Calculated properties

DFT-PBEsol gives a (10-11)-cut slab of Pd2Cr2C (~7 Å thick, indexed on the ordered crystal's axes, outermost Cr replaced by Fe) a magnetization M of 0.37 Bohr magnetons per atom.

DFT-PBEsol predicts that a neutral carbon interstitial in Pd3Rh in #221 (cell size N_atoms = 32) has an electronic density of states near the Fermi level (within about 0.4 eV) of 1.532 states/eV per atom.

DFT-PBEsol predicts that Pt5AlSi in P4/mmm has an electronic density of states near the Fermi level (within about 0.4 eV) of 0.441 states/eV per atom.

MS0 gives an antimony atom occupying a selenium lattice site in spinel In2MgSe4 (3.12% Sb doping) a cell spin magnetic moment of 1 μB and a maximum site-projected spin moment of 0.183 μB.